clean Ru(0001) surface, H2 adsorbed on a full inhibitor layer of butanoic acid (bound by nPrCOOH → C4H7O2* + ½ H2; 6.3 per nm²), 1.57 nm² periodic slab model
functional: r²SCAN+rVV10
shortest distance from the molecule's H to the surface's Ru: 1.77 Å
increase in d(H-H) over its gas-phase value for the adsorbed molecule's most stretched H-H bond: 14 %
total Bader charge of the adsorbed molecule: 0.03 e